Calculated properties

crystal & system & theory & remark & net areal density of W atoms added per cycle at 200 °C [atoms/nm²] & net areal density of W atoms added per cycle at 300 °C [atoms/nm²] & net areal density of W atoms added per cycle at 400 °C [atoms/nm²] \\
\hline
two-step thermal ALD of W on W(110), with a W(C₆H₆)₂ dose followed by a 1,3-cyclohexadiene dose & doses: 10 Pa for 2 s then 100 Pa for 10 s, with 5 s purges, chd: 1,3-cyclohexadiene & a mean-field microkinetic model on r2SCAN+rVV10//rev-vdW-DF2 (worse than guessing on published processes) & this model missed its lab check; the model has no sink for the precursor's carbon, so any that stays limits growth; no growth of W, with solid WC favoured; that may be false, as this functional puts deposition too far uphill & 0.00 & 0.00 & 0.00 \\